At the ωB97M-V//r2SCAN+rVV10 level, the reaction O-H* + HfCl4 → O-HfCl3* + HCl (first ligand exchange) on non-crystalline HfO₂ with 6.7 surface OH per nm² (A = 1.19 nm² per surface cell) (remark: r2SCAN+rVV10 missed its lab check on barriers; one patch of a glass that a learned potential made) shows a barrier height referenced to the adsorbed state of 1.32 eV, an apparent activation energy (TS relative to the separated reactants) of -1.69 eV, an activation energy of the reverse reaction starting from the adsorbed products of 0.22 eV and an energetic span of the reaction path, desorption included (largest rise from any state to a later one) of 1.36 eV.
At the HSE level, a defect pair of iron substituting for gallium and a missing nitrogen atom in wurtzite gallium nitride (charge +3, spin 5/2, about C3v symmetry, nucleus: Ga with 4 N at 1.91 to 2.00 Å and 1 Fe at 2.71 Å, 2.71 Å from the atom with the most spin, mean of 3 alike) (remark: the sign means little, as η is near 1) shows a ⁶⁹Ga quadrupole coupling constant of 23.2 MHz and a η of 0.95.
At the ωB97X-D3(BJ) level, the transition state of the gas-phase reaction H2O + SiCl(OSiH3)3 → HCl + Si(OH)(OSiH3)3 (singlet path; second reactant: a molecular model of a chloride; surface modeled: silica) shows a r(Si–O) for the bond being formed of 1.83 Å and a Mayer bond order of the forming Si-O bond of 0.76.
At the r2SCAN-D4//ωB97X-D3(BJ) level, gaseous TaF2Cl2 (name: dichlorodifluorotantalum) (remark: not checked against measurements) shows a vertical ionization energy of 8.12 eV, an ionization energy (adiabatic) of 7.26 eV, a vertical electron affinity of 0.79 eV, an adiabatic electron affinity of 1.80 eV and an anion vertical detachment energy of 2.56 eV.